{"formula": "Sc3AlN4", "sg": "Pmmm", "case": "+0.75% biaxial strain in the (100) plane ({110} of the parent cubic lattice)", "xc": "HSE06 hybrid DFT", "computed widest gap near the Fermi level [eV]": 1.363, "computed gap between filled and empty levels [eV]": 1.363}
{"formula": "Li6VBr8", "sg": "I4/mmm", "case": "Te substituting for Br (6-fold site), 1 in 16", "xc": "DFT-LDA", "computed widest gap near the Fermi level [eV]": 0.974, "computed gap between filled and empty levels [eV]": 0.000}
{"formula": "WVS3Se", "sg": "P3m1", "case": "As incorporated on the Se sublattice (As_Se), substituted fraction x = 1/4", "xc": "PBE+D3(BJ)", "substitution energy [eV]": 1.58}
{"formula": "Hf5Zr2N7", "sg": "R-3m", "xc": "PET-OMAD-S (machine-learned potential)", "shear modulus (Hill average) [GPa]": 150.7, "Young's modulus (Hill average) [GPa]": 378.2, "elastic constant C11 [GPa]": 445.5, "elastic constant C12 [GPa]": 139.9, "elastic constant C13 [GPa]": 187.1, "elastic constant C33 [GPa]": 395.2}
{"formula": "SnS2", "case": "As substituting for S in a sheet, 1 in 24", "xc": "GGA-PBEsol", "work function [eV]": 6.27}
{"formula": "CdPb3Se4", "sg": "Pm-3m", "xc": "optB88-vdW", "volume [Å³/atom]": 29.4}
{"formula": "HfO2", "sg": "P42/nmc", "case": "(100) surface, 8.9 Å film", "xc": "revPBE", "ionization potential [eV]": 4.80}
{"formula": "InGaS2", "sg": "R3m", "xc": "PET-OMat-S+D3(BJ) (machine-learned potential)", "formation energy [eV/atom]": -0.63}